HSE06 run on Fe2NiPd (P4/nmm) finished: density of states within about 0.2 eV of the Fermi energy = 0.396 states/eV per atom, spin polarization around the Fermi energy = -45.04 %, maximum local spin moment = 3.341 μB
r2SCAN run on Ni2Al (I4/mcm) finished: density of states within about 0.2 eV of the Fermi energy = 0.595 states/eV per atom
r2SCAN run on Hf2IrSi2 (C2/m) finished: density of states within about 0.2 eV of the Fermi energy = 0.422 states/eV per atom
v2-sregTM run on VSe (P6_3/mmc), under biaxial strain of +1.2% in the (10-10) plane (remark: not the ground state) finished: density of states within about 0.2 eV of the Fermi energy = 0.323 states/eV per atom, avg. Fermi velocity v_F = 2.596 10⁵ m/s, spin polarization around the Fermi energy = 13.25 %, maximum local spin moment = 2.533 μB
vdW-DF-cx run on AuCd-type NbPt finished: density of states within about 0.2 eV of the Fermi energy = 0.835 states/eV per atom, avg. Fermi velocity v_F = 4.239 10⁵ m/s
LDA run on ZrNbSe4 (P2/m), uniaxially strained by +3% along [001], zero transverse strain finished: density of states within about 0.2 eV of the Fermi energy = 0.498 states/eV per atom
OFR2 run on HfTiAsP (P63mc) finished: density of states within about 0.2 eV of the Fermi energy = 0.306 states/eV per atom
r2SCAN+rVV10 run on Bi2GaSbTe6 (Pm) finished: density of states within about 0.2 eV of the Fermi energy = 0.053 states/eV per atom